Computed values

r2SCAN+rVV10 predicts that Zn_3 on O-terminated TiN(111), O filling every site of the next N layer (lowest-energy structure found, unreacted with the surface) (remark: this method missed its lab check; an idealized termination; the flat form isn't level) has an energy released per atom when isolated adatoms aggregate into the cluster (positive if exothermic) of 0.79 eV, an adatom detachment energy (one atom, final state an isolated adatom) of 1.22 eV, an excess energy per atom relative to the bulk metal of 0.74 eV and a cluster binding energy per atom with respect to atoms in vacuum (> 0 if bound) of 0.95 eV.

HSE06+D3(BJ)//r2SCAN+rVV10 predicts that Fe_2/α-cristobalite SiO<sub>2</sub>(101), F coverage 4.9 per nm² (lowest-energy structure found, unreacted with the surface) (remark: the same calculation in r2SCAN+rVV10 missed its lab check; rests on an intact structure that is metastable against reacting with the surface; the flat form isn't level) has an energy released per atom when isolated adatoms aggregate into the cluster (positive if exothermic) of 0.43 eV, an adatom detachment energy (one atom, final state an isolated adatom) of 0.86 eV and a cluster binding energy per atom with respect to atoms in vacuum (> 0 if bound) of 0.65 eV.

RPBE predicts that Zn4 cluster on Cu(111) (lowest-energy structure found, unreacted with the surface) (remark: the same calculation in r2SCAN+rVV10 missed its lab check; a larger cell may hold a lower, longer shape) has an energy released per atom when isolated adatoms aggregate into the cluster (positive if exothermic) of -0.01 eV, an adatom detachment energy (one atom, final state an isolated adatom) of -0.10 eV, an excess energy per atom relative to the bulk metal of 0.03 eV, a cluster binding energy per atom with respect to atoms in vacuum (> 0 if bound) of 0.71 eV and a fragmentation energy into adsorbed clusters of 2 and 2 atoms of 0.10 eV.

rev-vdW-DF2 gives a 3-atom Ir cluster on Si(111), with one CH3 on each top Si atom (lowest form found, unreacted with the surface) (remark: the same calculation in r2SCAN+rVV10 missed its lab check; may include a change of the surface itself; an atom lies within the surface; includes the cost of raising sunken adatoms to the surface; rests on an intact structure that is metastable against reacting with the surface) an energy released per atom when isolated adatoms aggregate into the cluster (positive if exothermic) of -2.29 eV.